First-principles data

| Crystal | Space group | System | Method | Remark | Result |
|---|---|---|---|---|---|
| 3C-SiC | F-43m | P on Si's site next to a vacancy of C, 3C polytype, charge 0, spin 1/2, about Cs symmetry, nucleus: Si with 4 C at 1.87 to 1.89 Å, 3.03 Å from the atom with the most spin | DD-PBE0 on HSE06 geometries | - | net unpaired spin inside the atomic Voronoi polyhedron 0.021 electrons |
| baddeleyite-type HfO₂ | - | Nb–Zr defect pair (Nb(Hf)–Zr(Hf)), charge 0, spin 1/2, about C1 symmetry, nucleus: Nb with 7 O at 2.00 to 2.26 Å, part of the defect and with the most spin | HSE06 | - | net unpaired spin inside the atomic Voronoi polyhedron 0.773 electrons; s contribution to the site's PAW-sphere spin magnetisation 0.006 electrons; PAW-sphere p spin population of the atom 0.007 electrons; d-projected spin magnetization within the atom's PAW sphere 0.758 electrons |
| diamond cubic Si | Fd-3m | In on Si's site next to Te on Si's site, charge 0, spin 1/2, about C3v symmetry, nucleus: Te with 3 Si at 2.60 to 2.61 Å and 1 In at 2.85 Å, part of the defect, 2.6 Å from the atom with the most spin | PBEsol on HSE06 geometries | the cell is far too small for this state | net unpaired spin inside the atomic Voronoi polyhedron 0.026 electrons |
| GaP (gallium phosphide) | - | O–Si defect pair (O(P)–Si(Ga)), charge -1, spin 1/2, about C1 symmetry, nucleus: Si with 1 O at 1.60 Å and 3 P at 2.26 to 2.36 Å, part of the defect, 3.74 Å from the atom with the most spin | PBEsol on HSE06 geometries | this charge is never the stable one | net unpaired spin inside the atomic Voronoi polyhedron 0.009 electrons |
| hexagonal La2O3 | P-3m1 | Hf on La's site next to Zr on La's site, charge +1, spin 1/2, about Cs symmetry, nucleus: Hf with 6 O at 2.12 to 2.14 Å, part of the defect, 4.0 Å from the atom with the most spin | HSE06 | this charge is never the stable one | net unpaired spin inside the atomic Voronoi polyhedron 0.005 electrons; d-projected spin magnetization within the atom's PAW sphere 0.004 electrons |
| ordered Hf₀.₅Zr₀.₅O₂ | Pc | Sc–W defect pair (Sc(Hf)–W(Hf)), polar orthorhombic phase, Hf and Zr in alternate (001) planes, charge 0, spin 1/2, about C1 symmetry, nucleus: Zr with 7 O at 2.03 to 2.27 Å, 3.41 Å from the atom with the most spin | DD-PBE0 on HSE06 geometries | - | net unpaired spin inside the atomic Voronoi polyhedron 0.008 electrons |
| cubic Y₂O₃ | - | Ca–vacancy defect pair (Ca(Y)–V(O)), charge 0, spin 1/2, on the Y site with 6 O at a mean 2.28 Å, about C1 symmetry, nucleus: Y with 5 O at 2.20 to 2.31 Å, 4.24 Å from the atom with the most spin | DD-PBE0 on HSE06 geometries | - | net unpaired spin inside the atomic Voronoi polyhedron 0.226 electrons |
| zinc-blende Si₀.₅Ge₀.₅ | - | Si-site Ag, an ordered alloy, charge 0, spin 1/2, about Cs symmetry, nucleus: Ge with 3 Si at 2.35 to 2.40 Å and 1 Ag at 2.51 Å, 4.02 Å from the atom with the most spin | r2SCAN on HSE06 geometries | not the lowest state that a search found; not HSE06's ground state; may be spin-contaminated; sensitive to the k-mesh | net unpaired spin inside the atomic Voronoi polyhedron -0.196 electrons |